Simulation summary

Crystal, Symmetry, Functional, Volume per atom [Å^3/atom]
C11H8IN3O2, "P-1, No. 2", r2SCAN+rVV10, 11.3
Pt4B, P4/nmm, DFT (r2SCAN), 13.9
NaAcBe2H8, "P-3, No. 147", DFT (r2SCAN), 11.7
ScIr2SiB, "I4mm, No. 107", DFT (r2SCAN), 13.8
MnNiCuIn, "F-43m, No. 216", DFT (r2SCAN), 14.1
Al2Te4O11, "P21/c, No. 14", DFT (r2SCAN), 14.4
Zr2Rh2Al, "Immm, No. 71", DFT (r2SCAN), 17.8
KU(PO4)2, R-3, r2SCAN+U, 15.3
YZr2Al2, "P4/mbm, No. 127", DFT (r2SCAN), 22.0
ErCd3, Cmcm, DFT (r2SCAN), 22.8
Sc2HfSe4, "Cmmm, No. 65", DFT (r2SCAN), 22.5
CuSI, C2/m, r2SCAN+rVV10, 25.3